Computed values

HSE06 run on Sr8Ga8O19 [Cm] finished: calculated band gap with SOC = 3.22 eV, calculated density = 5.45 g/cm^3, E_hull (compound itself excluded from the hull) = 72 meV per atom
r2SCAN+rVV10 run on (010) BaV2O6 surface [C222], atoms: as cut finished: VBM depth below vacuum (semi-local functional) = 5.39 eV, EA (semi-local DFT) = 2.28 eV
HSE06 with spin-orbit coupling where it matters, averaged at 300 K, over all directions run on BaZrN2 [P4/nmm] finished: HSE06 mean hole effective mass mh* = 0.64 mₑ
r2SCAN run on UHfNb2C4 [R3m], neutral point defect Vac_{C} finished: change in total cell magnetization due to one vacancy = 0.14 μ_B
r2SCAN+D4 run on (0001) 3R-Ta2CS2 surface finished: surface energy σ = 0.1 J/m^2
HSE06, as a correction to r2SCAN+rVV10 run on (100) ZnIn2Se4 surface [I-4] (remark: about 0.4 eV less on a face of like energy) finished: HSE06 ionization potential of the most stable surface = 6.91 eV, electron affinity χ calculated with HSE06 = 4.97 eV
r2SCAN+rVV10 run on Na3SI [Pnma] finished: shear modulus of elasticity = 11 GPa, elastic modulus (E) = 28 GPa
r2SCAN+U+rVV10 run on Ti4TaO8 [C2/m] finished: calculated lowest direct bandgap = 0.69 eV